r2SCAN run on MgSc3 in P6_3/mmc finished: avg. Im ε_inter for λ from 800 to 2500 nm = 31
r2SCAN run on AuCu4Ni in C2/m finished: avg. Im ε_inter for λ from 800 to 2500 nm = 31
r2SCAN run on Ca8Pt2Au3 in Cmmm finished: avg. Im ε_inter for λ from 800 to 2500 nm = 38
r2SCAN run on CsGeIn in P4/nmm finished: avg. Im ε_inter for λ from 800 to 2500 nm = 4.6
r2SCAN run on ScTi2Rh3 in P4/mmm finished: avg. Im ε_inter for λ from 800 to 2500 nm = 32
r2SCAN run on VCrB in Pnma finished: avg. Im ε_inter for λ from 800 to 2500 nm = 44
r2SCAN run on AlLaMgZn2 in I-4m2 finished: avg. Im ε_inter for λ from 800 to 2500 nm = 33
r2SCAN run on RhSmSn in P-62m finished: avg. Im ε_inter for λ from 800 to 2500 nm = 19
r2SCAN run on AuMg2Pd in P4/mmm finished: avg. Im ε_inter for λ from 800 to 2500 nm = 25
r2SCAN run on AlHfPtRh in I-4m2 finished: avg. Im ε_inter for λ from 800 to 2500 nm = 28
r2SCAN run on Al2CuFe2 in R-3m finished: avg. Im ε_inter for λ from 800 to 2500 nm = 38
r2SCAN run on Ta2VGa2 in P4/mbm finished: avg. Im ε_inter for λ from 800 to 2500 nm = 35
r2SCAN+rVV10 run on AuSb2Sr4 in R-3m finished: avg. Im ε_inter for λ from 800 to 2500 nm = 6.9
r2SCAN run on Hf3Ga4 in Cmcm finished: avg. Im ε_inter for λ from 800 to 2500 nm = 26
r2SCAN run on GaPd3Sc in Cmcm finished: avg. Im ε_inter for λ from 800 to 2500 nm = 29
r2SCAN run on CSbSc3 in Cmmm finished: avg. Im ε_inter for λ from 800 to 2500 nm = 18
r2SCAN run on Pd8Sn2Bi in C2/m finished: avg. Im ε_inter for λ from 800 to 2500 nm = 33
r2SCAN run on GaIn4Zn in I422 finished: avg. Im ε_inter for λ from 800 to 2500 nm = 94
r2SCAN run on YCoC2 in Amm2 finished: avg. Im ε_inter for λ from 800 to 2500 nm = 16
r2SCAN run on CuSiZr in Pnma finished: avg. Im ε_inter for λ from 800 to 2500 nm = 27
r2SCAN run on CaMgZnGa2 in I-4m2 finished: avg. Im ε_inter for λ from 800 to 2500 nm = 17
r2SCAN run on BGeTa3 in Cmcm finished: avg. Im ε_inter for λ from 800 to 2500 nm = 39
r2SCAN run on CNTa2 in P4/mmm finished: avg. Im ε_inter for λ from 800 to 2500 nm = 30
r2SCAN run on CoHf4Zn3 in P4/mmm finished: avg. Im ε_inter for λ from 800 to 2500 nm = 28
r2SCAN run on In2Mg2Sr in I4/mmm finished: avg. Im ε_inter for λ from 800 to 2500 nm = 16
r2SCAN run on Ir2MoNb in P4/mmm finished: avg. Im ε_inter for λ from 800 to 2500 nm = 23
r2SCAN+rVV10 run on AuBaPtSb2 in P2_1/m finished: avg. Im ε_inter for λ from 800 to 2500 nm = 28
r2SCAN run on CuGa3Sc4 in R-3m finished: avg. Im ε_inter for λ from 800 to 2500 nm = 17
r2SCAN run on Au12Sr2Zn5 in R-3m finished: avg. Im ε_inter for λ from 800 to 2500 nm = 52
r2SCAN run on AuSc2Se in R-3m finished: avg. Im ε_inter for λ from 800 to 2500 nm = 22
r2SCAN run on Y2IrPtIn4 in Amm2 finished: avg. Im ε_inter for λ from 800 to 2500 nm = 26
r2SCAN run on MgPt6Rh in P4/mmm finished: avg. Im ε_inter for λ from 800 to 2500 nm = 62